First-principles data

compound	space group	system	functional	remark	(0/-1) level relative to the valence band maximum [eV]	(0/-1) level's depth below the conduction band minimum [eV]
quartz (SiO2)	P3221, #154	complex of substitutional Al on the Si site and substitutional As on the Si site (Al_Si–As_Si), μ_tot(q = 0) = 0 μB, μ_tot(q = -1) = 1 μB	r2SCAN	one charge is never the lowest (negative U); this method missed its lab check	4.57	2.04